DFT results

transition-state theory on r2SCAN+rVV10 gives the reaction [C2H3O2]* + Hf(MeCp)2Me(OMe) → Me* + [C2H3O2]Hf(MeCp)2(OMe) (Hf(MeCp)2Me(OMe) = methoxo(methyl)bis(methylcyclopentadienyl)hafnium) at a full inhibitor layer of acetic acid (bound by AcOH + OH* → C2H3O2* + H2O; 3.4 per nm²), less one molecule per cell, on amorphous SiO2 with 4.1 OH/nm² (A = 1.45 nm², P = 10 Pa) (remark: not checked against measurements; an unconfirmed saddle; one patch of a glass that a learned potential made; the slab has a lower form; with estimated vibrations) a log10 of the frequency factor for reaction of the adsorbed molecule in s⁻¹ at 250 °C of 13.0 and a log10 of the first-order rate constant for reaction of the adsorbed species, in s⁻¹, at 250 °C of -7.2. transition-state theory on r2SCAN+rVV10 gives the reaction Mo(MeCp)(CO)2(NO) → O* + C8H7MoNO2* (Mo(MeCp)(CO)2(NO) = dicarbonyl(methylcyclopentadienyl)(nitrosyl)molybdenum) at a full inhibitor layer of (dimethylamino)trimethylsilane (bound by SiMe3(NMe2) → SiC5H14N* + ½ H2; 2.0 per nm²) on bare W(110) (1.48 nm² cell, gas at 10 Pa) (remark: not checked against measurements; from a constrained structure, not a true saddle; the inhibitors move aside, over an unknown barrier; the top may be a constrained point on the way into the layer; with estimated vibrations) a log10 of the frequency factor for reaction of the adsorbed molecule in s⁻¹ at 250 °C of 9.3 and a log10 of the first-order rate constant for reaction of the adsorbed species, in s⁻¹, at 250 °C of 5.9. transition-state theory on r2SCAN+rVV10 predicts that the reaction Ru(cymene)(chd) → Ru(cymene)* + chd (Ru(cymene)(chd) = (1,3-cyclohexadiene)(p-cymene)ruthenium) on β-Si3N4(0001) with 6.0 × 10¹⁴ cm⁻² OH and 6.0 × 10¹⁴ cm⁻² NH (A = 1.50 nm², P = 10 Pa) (remark: this method missed its lab check on sticking probabilities; a lower path may exist; from a constrained structure, not a true saddle; the slab has a lower form; with estimated vibrations) has a log10 of the frequency factor for reaction of the adsorbed molecule in s⁻¹ at 250 °C of 13.1 and a log10 of the first-order rate constant for reaction of the adsorbed species, in s⁻¹, at 250 °C of -19.7. transition-state theory on r2SCAN+rVV10 predicts that the reaction Ta(NtBu)(NMe2)3 → Ta(NtBu)(NMe2)2* + NMe2* (Ta(NtBu)(NMe2)3 = (tert-butylimido)tris(dimethylamido)tantalum) on bare ruthenium(0001) (A = 1.01 nm², P = 10 Pa) (remark: this method missed its lab check on sticking probabilities; crowded by its periodic images) has a log10 of the frequency factor for reaction of the adsorbed molecule in s⁻¹ at 250 °C of 13.1 and a log10 of the first-order rate constant for reaction of the adsorbed species, in s⁻¹, at 250 °C of 9.6.